LaInSTe (R3m) by DFT-PBE -> formation energy from the elements -1.33 eV/atom
Ir2PtNiGe4 (iridium platinum nickel germanide) (Pm) by DFT-PBE (remark: doubtful: it includes the strain energy of another functional's geometry) -> formation energy from the elements -0.36 eV/atom
ordered Sn0.75Ge0.75Si1.5N4 (P1) by DFT (LDA) (remark: doubtful: it includes the strain energy of another functional's geometry) -> formation energy from the elements -0.72 eV/atom
ordered In0.5Al0.5As0.5Sb0.5 (Pm) by LAK (remark: doubtful: it includes the strain energy of another functional's geometry) -> formation energy from the elements -0.33 eV/atom